formula & symmetry & theory & ΔH$_{f}$ [eV/atom] \\
\hline
LiTaNF3 & P1 & r²SCAN+D4 & -2.67 \\
trigonal Y$_{4}$ScGe$_{3}$ & P$\bar{3}$1m & GGA-PBE & -0.84 \\